| formula | symmetry | system | functional | remark | result | lab value |
|---|---|---|---|---|---|---|
| K2TaNbO6 | Pm | - | r²SCAN | - | enthalpy of formation -2.85 eV per atom | - |
| (331) Ba7YF17 surface | F-43m | - | r²SCAN | - | γ_surf 0.47 J/m² | - |
| Mg11Ga18S36 | P1 | - | r²SCAN | - | calculated smallest valence-to-conduction band separation at the same k-point 3.13 eV; bandgap calculated with spin–orbit coupling (SOC) 3.10 eV | - |
| Li6BaCd2O6 | R-3 | - | PBEsol | - | cell volume per atom 11.1 A^3/atom | - |
| Mg3Be8Al6Si2N16 | P-3m1 | - | HSE06 with spin-orbit coupling where it matters, over all directions | - | electron band mass 0.64 m₀ | - |
| (0001) CoNi2 surface | R-3m | slab: large | the study of adsorption in BEEF-vdW (on RPBE's structures) | - | σ_BEEF-vdW(ΔE_ads(O)) 0.19 eV | - |
| (101) NiIr2 surface | Immm | - | the study of adsorption in HSE06+D4 (starting from r2SCAN's structures) | - | E_ads(N) from HSE06+D4 -0.43 eV; E_ads(O) from HSE06+D4 0.66 eV; nitrogen adsorption energy minus oxygen adsorption energy using HSE06 with the D4 dispersion correction -1.09 eV | - |
| Ta6PdBi | Cmcm | - | PBEsol | - | enthalpy of formation -0.02 eV per atom | - |
| Rb10LaIr9O30 | R-3m | - | r²SCAN | - | rigidity modulus 15 GPa; modulus of elasticity in tension 41 GPa | - |
| (201) Li4Sr2CaSi2N6 surface | C2/m | - | r²SCAN | - | γ_surf 0.58 J/m² | - |
| WTeSe | P31c | - | rev-vdW-DF2 | - | magnetic moment 0.00 μ_B/atom | - |
| (112) alpha-NbPd3 surface | - | - | RPBE | - | hydrogen adsorption energy calculated with the RPBE functional -0.37 eV | - |
| B7O3N5 | P-6m2 | - | r²SCAN | - | cell volume per atom 9.5 A^3/atom | - |
| Si2As2H7 | P-1 | - | r²SCAN | - | high-frequency dielectric constant ε∞ (r2SCAN) 3.45 | - |
| Sn(SO4)2 | P-3 | - | HSE06 | - | calculated smallest valence-to-conduction band separation at the same k-point 5.65 eV; crystal density 3.15 g/cm3 | - |
| Ba6Mg7F26 | Immm | - | r2SCAN+rVV10 | - | crystal density 4.72 g/cm3; decomposition energy ΔEd (compound minus competing phases) 0 meV/atom; E_coh per atom 5.32 eV per atom | - |
| Ti9N10 | Cmmm | - | r²SCAN | - | enthalpy of formation -1.85 eV per atom | - |
| SrCu2GeSe4 | P3121 | - | r²SCAN | - | cell volume per atom 24.1 A^3/atom | - |
| CdAlBS4 | I-4 | - | r2SCAN+rVV10 | - | rigidity modulus 26 GPa; modulus of elasticity in tension 69 GPa | - |
| Ti5PtZn2 | P-4m2 | - | r²SCAN | - | B0 133 GPa | - |
| Pd3PtSb4 | P63/mmc | - | r²SCAN | - | magnetic moment 0.00 μ_B/atom | - |
| MgNi8Pt19Ag6Au2 | P-3m1 | - | r²SCAN | the magnetic order is undecided | magnetic moment 0.00 μ_B/atom | - |
| (01-18) ScHf2Ti6N9 surface | R-3m | - | RPBE | - | hydrogen adsorption energy calculated with the RPBE functional -0.86 eV | - |
| Sr2Si5N8 | Cc | - | HSE06 | - | calculated VBM–CBM gap 4.56 eV | Sr2Si5N8 (Pmn21): optical gap 4.4 eV (approximate, reflection spectrum) |